Simulation summary

## F$_6$NbZr (Fm$\bar{3}$m), -3% biaxial strain in the (001) plane
DFT (PBEsol) results
crystallographic density D$_x$: 3.744 g/cm^3
average distance from each atom to its closest neighbor: 2.014 Å
d$_{min}$(Zr–first shell): 2.000 Å
distance from zirconium to the furthest atom in its first coordination sphere: 2.068 Å
ε$_⊥$ (normal to the (001) plane): 0.487 %

## NiSi$_2$ (I4/mmm)
DFT (PBE) results
crystallographic density D$_x$: 4.928 g/cm^3
average distance from each atom to its closest neighbor: 2.337 Å
lattice constant a: 3.317 Å
lattice parameter c: 7.036 Å
shortest distance between nickel and a neighbouring atom: 2.337 Å
expt.: NiSi2 (Fm-3m): density = 4.83 g/cm³

## Ge$_2$HfNi (Pmmn)
DFT (PBE) results
crystallographic density D$_x$: 9.956 g/cm^3
average distance from each atom to its closest neighbor: 2.526 Å
lattice constant a: 4.043 Å
b lattice parameter: 5.915 Å
lattice parameter c: 5.335 Å
mean bond length between the Ni site and its 12 nearest neighbours: 2.867 Å

## AsBBiIn (R3m)
DFT (r2SCAN) results
crystallographic density D$_x$: 6.875 g/cm^3
average distance from each atom to its closest neighbor: 2.300 Å
lattice constant a: 4.094 Å
lattice parameter c: 20.44 Å
mean bond length between the Bi site and its 3 nearest neighbours: 2.489 Å

## GaN$_2$Y (R3m)
DFT (PBEsol) results
crystallographic density D$_x$: 5.311 g/cm^3
average distance from each atom to its closest neighbor: 2.027 Å
lattice constant a: 3.439 Å
lattice parameter c: 17.09 Å
mean bond length between the Y site and its 4 nearest neighbours: 2.197 Å

## Ag$_2$In$_3$ (C2/m)
DFT (PBEsol) results
crystallographic density D$_x$: 8.829 g/cm^3
average distance from each atom to its closest neighbor: 2.896 Å
lattice constant a: 5.724 Å
b lattice parameter: 3.233 Å
lattice parameter c: 11.55 Å
conventional unit-cell parameter β: 99.56 deg

## ordered In$_{0.5}$Ga$_{0.5}$P (P3m1)
DFT (LDA) results
crystallographic density D$_x$: 4.611 g/cm^3
average distance from each atom to its closest neighbor: 2.392 Å
lattice constant a: 3.969 Å
lattice parameter c: 19.52 Å
mean bond length between the P site and its 4 nearest neighbours: 2.435 Å

## H$_4$MgSr (P4/mmm)
DFT (PBE) results
crystallographic density D$_x$: 2.556 g/cm^3
average distance from each atom to its closest neighbor: 2.243 Å
lattice constant a: 3.724 Å
lattice parameter c: 5.432 Å
mean bond length between the H site and its 9 nearest neighbours: 2.461 Å